Calculated properties

CdSi12O24 (space group Cm, #8) by DFT-r2SCAN -> volume 17 Å³ per atom
gamma′-V2O5, (100) facet, on: anion by DFT-r2SCAN -> adsorption energy of H on an anion -0.69 eV
Sr3CaHfO6 (space group R-3c, #167), (12-32) facet by DFT-r2SCAN -> surface energy 1.2 J/m²
MgSnTe2 (space group P-3m1, #164) by r2SCAN+rVV10 -> calculated least direct gap 0.76 eV
Bi2Zr6O15 (space group P2_1, #4), face: (4 1 -1) by a learned potential, on slabs that it relaxed and DFT didn't -> mean surface energy of the equilibrium shape, from slabs that a learned potential relaxed and DFT didn't 1.08 J/m², share of the equilibrium shape on its main form of face, from slabs that a learned potential relaxed and DFT didn't 35 %, flatness of the equilibrium shape, from slabs that a learned potential relaxed and DFT didn't 1.71, elongation of the equilibrium shape, from slabs that a learned potential relaxed and DFT didn't 1.13, sphericity of the equilibrium shape, from slabs that a learned potential relaxed and DFT didn't 0.87, share of the equilibrium shape on {41−1}, from slabs that a learned potential relaxed and DFT didn't 23 %
La2Tl5Sn3 (space group Cmmm) by DFT-r2SCAN -> shear modulus 12 GPa, Young's modulus 34 GPa
Ru2GaAlGe (space group Cmcm) by r2SCAN-L -> density 8.83 g/cm³, states at Fermi level 0.14 per eV per atom
Yb6Cu23 (space group Fm-3m, #225), H_i defect by DFT-r2SCAN -> binding energy of one added H atom 1.10 eV, volume that one added H atom takes up -3.0 Å³, change of the cell's net moment with one H atom added 0.00 μB
CdAl3SnAs5 (space group P1, #1) by r2SCAN+rVV10 -> calculated least direct gap 1.39 eV
NaMg2GaTe4 (space group Pmn2_1, #31) by derived from HSE06, and from the study of doping limits (r2SCAN+rVV10, against HSE06's band edges) -> span between the two doping limits 0.83 eV
Cs3TiMo2(SO4)6 (space group P-1) by r2SCAN+U -> shear modulus 19 GPa, Young's modulus 46 GPa
HgSbTeF7 (space group P-1, #2) by r2SCAN+rVV10 -> volume 17 Å³ per atom
Mg2SeS (space group R-3m) by DFT-r2SCAN -> formation energy -1.6 eV per atom
Pt8PTe7 (space group R3m, #160), element: H by DFT-r2SCAN -> mean binding energy of H in the voids 0.32 eV, swelling on filling with H 0.4 %
Mg2TiIr2 (space group I4/mmm, #139) by DFT-r2SCAN -> bulk modulus 113 GPa
Zr6CuAu2 (space group Fmmm, #69), (111) facet by DFT-r2SCAN -> surface energy 1.9 J/m²